- Co$_2$Si$_3$P (space group P$\bar{4}$m2, No. 115): r²SCAN DOS at the Fermi level 0.25 per eV per atom
- Al$_9$Ag$_4$Ba (space group I4/mcm, No. 140): r²SCAN reflectance at a wavelength of 450 nm 67 %, reflectance at a wavelength of 550 nm 70 %, reflectance at a wavelength of 633 nm 70 %, reflectance at a wavelength of 650 nm 70 %
- GaNi$_4$Sb$_{12}$ (space group Im$\bar{3}$, No. 204): r²SCAN closest Ni–Sb contact distance 2.58 Å, closest Ga–Sb contact distance 3.42 Å
- NbNp$_3$U$_2$N$_6$ (space group C2/m, No. 12): r²SCAN magnitude of m$_s$(U) with SOC 0.32 μB, magnitude of m$_s$(Np) with SOC 2.68 μB, magnitude of m$_s$(Nb) with SOC 0.17 μB, total spin moment (SOC included) 10.16 μB per formula unit
- MoK$_2$Cl$_4$F$_2$ (space group P$\bar{1}$, No. 2): r2SCAN+U b-axis electron effective mass 2.4 m₀
- Pt$_2$Hf$_2$Y (space group I4/mmm, No. 139): r²SCAN average QTAIM charge of Y 1.69 e, average QTAIM charge of Hf 1.51 e, average QTAIM charge of Pt -2.36 e
- VMg$_{14}$CuO$_{16}$ (space group Pmmm, No. 47): r2SCAN+U average QTAIM charge of Cu 0.88 e, average QTAIM charge of Mg 1.74 e, average QTAIM charge of V 1.71 e, average QTAIM charge of O -1.69 e
- AuSc$_6$As$_2$Se$_3$ (space group C2/m, No. 12): r²SCAN DOS at the Fermi level 0.47 per eV per atom